Calculated properties

transition-state theory on HSE06-D3(BJ)//r²SCAN+rVV10 run on alpha-cristobalite SiO2(101) with 4.9 surface Si-H sites/nm², reaction Si-H* + SiMe3(NMe2) → Si-NMe2* + SiHMe3 (SiMe3(NMe2) = (dimethylamino)trimethylsilane), 1.63 nm² surface unit cell, gas-phase pressure of 10 Pa (remark: r2SCAN+rVV10 missed its lab check on sticking probabilities) finished: Arrhenius activation energy referenced to the adsorbed state at 250 °C = 1.45 eV, log10(k/s⁻¹) from the adsorbed state at 250 °C = -3.9, log10 of the backward rate constant (s⁻¹) at 250 °C = -7.0, decadic logarithm of the reaction probability per incident molecule at 250 °C = -16.9
r²SCAN+rVV10 run on HfO2 in the amorphous state, reaction Hf-O + H2 → Hf-H + H-O of one molecule with one Hf-O bond, at one 2 Å bond picked as typical, with the attacked Hf bonded to 5 O, and the leaving O to 4 Hf at angles of 102°, 108° and 123° to the bond, at the transition state (remark: a learned potential made the glass; other bonds change too; the attacked bond doesn't fully break; a higher saddle may lie on the way) finished: net Bader charge of the hafnium atom under attack = 2.53 e, net Bader charge on the departing O = -1.32 e, net Bader charge on the reacting molecule's attacking H = -0.57 e, partial charge (Bader) on the transferred H = 0.62 e
HSE06 on r²SCAN geometries run on InGaZnO4 quenched into the amorphous state at 270 K ps⁻¹, Ga atom (bonded to 5 O; 3.37 Å from the defect) at an O vacancy (charge 0; the missing O was bonded to 2 In and 1 Ga; nearest metals In at 1.7 Å, In at 2.1 Å, Ga at 2.4 Å, Ga at 3.1 Å and Ga at 3.4 Å) (remark: such values missed their lab check; a learned potential made the glass; the structure isn't a minimum in HSE06) finished: C_Q (e²qQ/h) of ⁷¹Ga = 12.8 MHz
scalar-relativistic LDA run on free pair of neutral molybdenum and osmium atoms, lowest electronic state found, relative to the separated-atom limit (remark: not checked against measurements) finished: V(r = 0.8 Å) = 640.1 eV, V(r = 0.9 Å) = 375.4 eV, V(r = 1 Å) = 221.7 eV
DD-RSH-CAM run on zircon-type HfSiO4, substitutional phosphorus on the silicon site (P_Si) (remark: this method missed its lab check) finished: (+/-) thermodynamic transition level above the valence band edge = 6.94 eV, (+/-) thermodynamic transition level below the conduction band edge = 1.92 eV
rev-vdW-DF2//r²SCAN+rVV10 run on CHF3 adsorbed on fluorinated rutile TiO2(110), with 5.2 terminal F and 5.2 bridging F per nm², coverage 0.87 per nm², intact (remark: not checked against measurements; depends on the slab's thickness; the surface is metastable, as it has a lower form) finished: adsorption energy E_ads (negative = exothermic) = -0.18 eV
HSE run on C_i near the SiO2/4H-SiC(11-20) interface, 6.4 Å into the 4H-SiC from interface 1, bonded to 1 C + 2 Si at charge +2, bonded to 1 C + 3 Si at charge -2 (remark: one site in one model; this method missed its lab check) finished: E_opt(+1 → 0) above EV of 4H-SiC = 2.14 eV, relaxation energy after the vertical transition from charge +1 to 0 = 0.53 eV, E_opt(0 → +1) above EV of 4H-SiC = 1.13 eV, relaxation energy after the vertical transition from charge 0 to +1 = 0.48 eV, 1D configuration coordinate offset ΔQ, charge states +1/0 = 1.1 amu^½ Å
vdW-DF2 run on NMe3 adsorbed on bare RuAl(110), not dissociated, surface concentration 1.00E14 cm-2 finished: shortest N_ads–Ru_surf bond distance = 2.55 Å
ωB97M-V//ωB97X-D3(BJ) run on gaseous CoI3, name: cobalt triiodide finished: Co 3d character of the excess-electron orbital in the relaxed anion = 88 %, I 5p character of the excess-electron orbital in the relaxed anion = 12 %, root-mean-square radius of the excess electron's orbital at the optimized anion geometry = 1.2 Å
r²SCAN run on monoclinic ZrO2, hydrogen-scandium pair (H_i–Sc_Zr), charge 0, C1 symmetry, local vibrational mode: the 3rd highest of 3, a bend or wag of H across its bond to O (remark: may lie within the host's longitudinal optical band) finished: fraction of the mode's kinetic energy localized on the defect's H atom = 0.81, normalized kinetic energy distribution (KED) weight in the mode for a neighboring O atom 0.98 Å away from the defect's H = 0.05
HSE06-D3(BJ)//r²SCAN+rVV10 run on otherwise H-covered Si(001)-(2×1) with SB steps (rebonded), reaction AsH2* + H* → AsH* + H2(g) (elimination from an adsorbed fragment; the group's H leaves with the other site's H) at two neighbouring rebonded atoms at a step's foot (Si-AsH2 and Si-H), cell cross-section 4.73 nm² parallel to the surface (remark: not checked against measurements) finished: reaction energy to separated products at the most favorable site found = 1.23 eV
r²SCAN run on barium-doped HfO2, antipolar orthorhombic phase (Pbca), 3.12% of cation sites doped, 1.56% of oxygen sites vacant as compensation, polar-phase (111) in-plane lattice, ε∥ = -2%, this phase in its lowest-energy epitaxial orientation, single quasirandom Hf31BaO63 supercell (remark: not checked against measurements) finished: total energy relative to the ferroelectric orthorhombic (Pca2_1) film = -29.1 meV per formula unit
HSE06 ΔSCF run on model 2 of the SiO2/Si(001) interface, O atom (bonded to 2 Si at 1.64 to 1.65 Å with an angle of 163°; 3.8 Å from the defect's centre; 2.4 Å into the amorphous SiO2 from the interface) at interstitial H (charge +1; 5.4 Å into the amorphous SiO2 from the interface) in a stack (remark: atoms' shifts narrowly missed their lab check; one small model of the interface) finished: O 1s chemical shift from the average binding energy in the bulk-like region of the amorphous SiO2 in the absence of the defect = 0.75 eV
GGA-PBEsol run on AlN, substitutional scandium on the aluminum site (Sc_Al), charge-neutral finished: on-site spring constant k_min of scandium in the most compliant direction = 18.3 eV/Å², on-site force constant of Sc along the intermediate principal axis = 23.4 eV/Å², on-site force constant of Sc along the stiffest direction = 23.4 eV/Å²
r²SCAN run on tetragonal (P42/nmc) HfO2 with Sc on 12.5% of the cation sites and compensating vacancies on 3.12% of the O sites, clamped to the polar phase's (111) plane at -2% biaxial strain, in its own lowest orientation, one quasi-random Hf28Sc4O62 cell (remark: not checked against measurements; the tetragonal cell is distorted, and is tetragonal only on average) finished: ε∞ (mean) = 4.65
harmonic transition-state theory on rev-vdW-DF2 run on the reaction Ti(C6H6)2* → Ti(cyclo[CCHCHCHCHCH])(C6H6)* + H* on Si-terminated C54-TiSi2(111) precovered with 15.4 Si per nm², 1.82 nm² cell (remark: this method missed its lab check on clean surfaces' barriers; the barrier may be too high, as the path starts above the reactants' lowest state; the layer is metastable; the barrier may be too low, as DFT didn't follow the whole path) finished: log10 of the reactive sticking coefficient at 300 °C = -0.1
PBE0-D3(BJ)//ωB97X-D3(BJ) run on dissociative electron attachment to gas-phase WCl2(NH2) yielding WCl(NH2)⁻ + Cl (remark: not checked against measurements) finished: 0 K thermochemical threshold energy = 3.56 eV
LAK on r²SCAN geometries run on amorphous gallium-zinc oxide (1:2 Ga:Zn), Ga atom (bonded to 4 O; 2.63 Å from the defect) at interstitial H (charge -1; as H on metal; nearest metals Zn at 1.7 Å, Zn at 1.7 Å, Zn at 2.6 Å, Ga at 2.6 Å and Zn at 3.4 Å) (remark: such values missed their lab check; a learned potential made the glass; usually not the lowest form at this charge) finished: C_Q (e²qQ/h) of ⁷¹Ga = -8.3 MHz
scalar-relativistic r²SCAN run on free pair of neutral boron and tantalum atoms, lowest electronic state obtained, classical binary collision, repulsive part of the potential only, energy in the centre-of-mass frame (remark: not checked against measurements) finished: diffusion cross-section Q⁽¹⁾ at E = 100 eV = 2.48 Å², diffusion cross-section Q⁽¹⁾ at E = 300 eV = 1.46 Å², diffusion cross-section Q⁽¹⁾ at E = 1000 eV = 0.703 Å², diffusion cross-section Q⁽¹⁾ at E = 3000 eV = 0.321 Å²
r²SCAN+rVV10 run on (2×1)-reconstructed Ge(100) surface with each dimer atom capped by a single F, etch step (*Ge)2(*GeF)GeF + HF(g) → (*Ge)(*GeF)GeF2 + *GeH (HF breaking the Ge-Ge back bond), computational cell spanning 1.28 nm² in the surface plane (remark: not checked against measurements) finished: reactant adsorption energy (negative if bound) = -0.58 eV, ΔE_rxn from isolated reactants to product = 0.11 eV
rev-vdW-DF2//r²SCAN+rVV10 run on H-terminated Si(110) except at the reaction site, reaction GeH4(g) → GeH3* + H* (dissociative adsorption) at two bonded surface atoms (bare Ge and bare Ge), cell cross-section 1.25 nm² parallel to the surface (remark: r2SCAN+rVV10 missed its lab check on barriers) finished: Ea (relative to the adsorbed state) = 0.83 eV, ETS relative to separated reactants = 0.53 eV, Ea,rev = 2.08 eV, effective energy barrier (largest climb from any state to any later state on the path) = 0.83 eV
r²SCAN run on interstitial-type O defect near the boundary of non-crystalline Al2O3 on non-crystalline InGaZn4O7, 0.3 Å into the amorphous Al2O3 from interface 2, bonded to 1 Al + 1 O at charge 0, bonded to 2 Al + 1 Ga at charge -2 (remark: one site in one model; not converged with the cell's size; the same calculation in HSE06 missed its lab check) finished: Fermi level above the amorphous InGaZn4O7 VBM at which charge states 0 and -2 have equal formation energy = 0.68 eV
scalar-relativistic Hartree-Fock run on an isolated pair of neutral Ti and Bi atoms, lowest electronic state found, relative to the separate atoms (remark: not checked against measurements) finished: V(r = 0.3 Å) = 10239.0 eV, V(r = 0.35 Å) = 6857.6 eV, V(r = 0.4 Å) = 4701.0 eV, V(r = 0.45 Å) = 3334.4 eV, V(r = 0.5 Å) = 2437.9 eV, V(r = 0.6 Å) = 1366.8 eV
r²SCAN run on Al3Lu (space group Pm-3m, no. 221), aluminum monovacancy (V_Al) finished: relaxation volume V_rel calculated with a supercell of 216 lattice sites = 0.4 Å³, vacancy-to-nearest-Al distance = 2.93 Å
optB88-vdW//rev-vdW-DF2 run on reaction Cu(hfac)* → Cu* + hfac* on Cu(111), hfac: hexafluoroacetylacetonate (remark: this method puts whole depositions too far uphill) finished: reaction energy with each species adsorbed separately = 0.59 eV
transition-state theory on optB88-vdW//r²SCAN+rVV10 run on bare Ru(0001), reaction HfCp(NMe2)3 → C11H22HfN3* + H* (by C-H scission; HfCp(NMe2)3 = (cyclopentadienyl)tris(dimethylamido)hafnium) at a full inhibitor layer of CF3COOH (bound by CF3COOH → C2O2F3* + ½ H2; 6.3 per nm²), less one molecule per cell,, 1.57 nm² cell, gas at 10 Pa (remark: not checked against measurements; with estimated vibrations) finished: decadic logarithm of the reaction probability per incident molecule at 250 °C = -15.6
r²SCAN run on amorphous In2O3 containing an Cl_i defect, charge -1, as a chloride ion, with Cl bonded to In at 2.67 Å, In at 2.84 Å, In at 2.87 Å, In at 2.88 Å (remark: a learned potential made the glass) finished: harmonic wavenumber of the highest localised defect vibration (host immobilised) = 265 cm^-1, Bader charge on that Cl atom = -0.71 e
HSE run on Nd-doped, O-deficient tetragonal HfO2 (P42/nmc) with Nd on 6.25% of cation sites and compensating vacancies on 1.56% of O sites, zero stress, one Hf30Nd2O63 special quasirandom structure (SQS) (remark: not checked against measurements; the tetragonal cell is distorted, and is tetragonal only on average; 4f levels left out) finished: calculated Eg (counting any defect levels) = 5.96 eV
B2GP-PLYP-D3(BJ)//ωB97X-D3(BJ) run on dissociative electron attachment to gas-phase WF3Cl2 yielding WF2Cl2⁻ + F (remark: not checked against measurements) finished: 0 K thermochemical threshold energy = 2.31 eV
HSE06 on r²SCAN+rVV10 geometries run on monolayer MoS2 on a polar monolayer of α-In2Se3-type Al2Se3, 2×2 on √3×√3 cells, rotated by 30°, the polar layer strained to fit, the polar layer's dipole away from MoS2, which lies on its sixfold side (remark: not checked against measurements) finished: valence band offset (MoS2 VBM minus polar-layer VBM) = 0.574 eV, MoS2 VBM vs. vacuum below the polar layer = -4.307 eV, conduction band offset of MoS2 relative to the polar layer = 0.529 eV, lowest conduction-band energy of MoS2 referred to the vacuum on the polar-layer side of the heterostructure = -2.147 eV
rev-vdW-DF2//r²SCAN+rVV10 run on WF6 precursor or reactant on a fluorinated hexagonal wurtzite ZnO(10-10) surface with 11.9 fluorine atoms per nm², coverage 0.75 per nm², reacted: split into WF5 (on O and Zn) and F (on Zn), 1 W-F bond opened (remark: not checked against measurements; the surface is metastable, as it has a lower form; other products may be lower) finished: reactive adsorption energy E_ads vs. gas-phase adsorbate (more negative = stronger binding) = -0.38 eV
PBEsol + Boltzmann transport with a constant relaxation time run on Sc4Ir7Si6 (space group Im-3m, no. 229), after r2SCAN structural relaxation (remark: the same calculation in r2SCAN missed its lab check on Hall coefficients for a constant mean free path; the mean Hall coefficient's sign depends on the scattering that is assumed) finished: 295 K ordinary Hall coeff. (low field, − for electrons, + for holes) = -0.780 ×10⁻¹⁰ m³/C